{"formula": "Rb2LiCdF6", "sg": "Fm-3m", "xc": "r2SCAN+SOC", "remark": "doubtful: the average over energy may be far from the value at the Fermi level itself, and can even change the other way", "mean density of states in a window of roughly ±0.4 eV centred on E_F [states/eV per atom]": 0.521}
{"formula": "Hf3Rh2PdAl3", "sg": "P-62m", "case": "(10-10) surface plane, 6.2 Å film", "xc": "PET-OMat-S (machine-learned potential)", "specific surface energy [J/m2]": 1.9}